Formula & System & Method & Remark & Result \\
\hline
amorphous TiO$_2$ with 4.1 OH/nm² & reaction Ru(cymene)(chd) → Ru(cymene)* + chd (Ru(cymene)(chd) = (1,3-cyclohexadiene)(p-cymene)ruthenium), A = 1.46 nm², P = 10 Pa & transition-state theory on r2SCAN+rVV10 & not checked against measurements; one patch of a glass that a learned potential made & Arrhenius-form activation energy for release of the gaseous product from the surface at 250 °C 0.74 eV; log10 A (s⁻¹) for desorption of the gaseous product at 250 °C 16.7; decadic logarithm of the rate constant for release of the gaseous product from the surface in s⁻¹ at 250 °C 9.5 \\
SiO$_2$(101) (α-cristobalite, 4.9 surface Cl/nm²) & (cyclopentadienyl)tris(dimethylamido)hafnium adsorbed, A = 1.63 nm², P = 10 Pa & transition-state theory on optB88-vdW//r2SCAN+rVV10 & not checked against measurements & log10(equilibrium coverage) of the molecularly adsorbed species at 250 °C, as a fraction of sites and with reactions neglected -7.2 \\
bare ruthenium(0001) & reaction Hf(MeCp)2Me2 → HfC7H10* + C6H7* + CH3* (in which further bonds part too; Hf(MeCp)2Me2 = dimethylbis(methylcyclopentadienyl)hafnium), in-plane cell area 1.57 nm² & r2SCAN+rVV10 & not checked against measurements; other bonds change too & E(adsorbed products) − E(separated reactants), with the surface annealed -4.41 eV \\
amorphous Al2O3 with 7.2 OH per nm² & bis(acetylacetonato)dioxomolybdenum adsorbed on a full inhibitor layer of acetylacetone (enol) (bound by Hacac + OH* → C5H7O2* + H2O; 3.6 per nm²), 1.11 nm² cell & rev-vdW-DF2//r2SCAN+rVV10 & not checked against measurements; crowded by its periodic images; one patch of a glass that a learned potential made; the slab has a lower form & adsorption energy for molecular (undissociated) adsorption, negative if favourable -0.71 eV \\
bare TiN(100) surface & reaction MoO2Cl2 → MoO2Cl* + Cl* at a full inhibitor layer of 1,3-diisopropylimidazol-2-ylidene (bound by IiPr → C9H15N2* + ½ H2; 1.7 per nm²), less one molecule per cell,, A = 1.78 nm², P = 10 Pa & transition-state theory on r2SCAN+rVV10 & not checked against measurements; its electronic state is in doubt; the product can fall back, so it assumes a further step that takes 1 s; with estimated vibrations & log10 of the net rate per site in s⁻¹ at 250 °C, ignoring competing reactions -5.1; log10 of the net rate per site in s⁻¹ at 400 °C, ignoring competing reactions -3.7; log10 of the net rate per site in s⁻¹ at 550 °C, ignoring competing reactions -2.9 \\
bare tungsten(110) & reaction MoOF4 → MoOF3* + F* at a full inhibitor layer of butanethiol (bound by BuSH → C4H9S* + ½ H2; 6.1 per nm²), A = 1.48 nm², P = 10 Pa & transition-state theory on r2SCAN+rVV10 & not checked against measurements; from a constrained structure, not a true saddle; the adsorbed precursor is ionized, so this holds only at about one per cell; the top may be a constrained point on the way into the layer; with estimated vibrations & log10 of the net rate per site in s⁻¹ at 250 °C, ignoring competing reactions -3.7; log10 of the net rate per site in s⁻¹ at 400 °C, ignoring competing reactions -2.8; log10 of the net rate per site in s⁻¹ at 550 °C, ignoring competing reactions -2.2 \\
Mo(110), with half a layer of O in threefold hollows (2×1) & tetrakis(dimethylamido)hafnium adsorbed on a full inhibitor layer of (dimethylamino)trimethylsilane (bound by SiMe3(NMe2) → SiC3H9* + C2H6N*; 1.1 per nm²), 1.82 nm² cell & r2SCAN+rVV10 & it binds more strongly between the inhibitors & closest approach of the molecule's Hf to any inhibitor H atom 3.18 angstrom; Δz of the precursor's Hf from the undisturbed layer's top heavy atom, positive above it 2.4 angstrom; adsorbate net charge from Bader analysis 0.03 e \\
(0001) surface of β-Si$_3$N$_4$ bearing 6.0 chlorine atoms and 6.0 NH groups per square nanometer & reaction HfCl4 → HfCl4 (which only trades Cl with the surface, and is left with no bond to it), A = 1.50 nm², P = 10 Pa & transition-state theory on r2SCAN+rVV10 & this method missed its lab check on sticking probabilities; a product has no bond to the surface, and might desorb & log10 of the rate constant of the reverse reaction in s⁻¹ at 250 °C -4.0 \\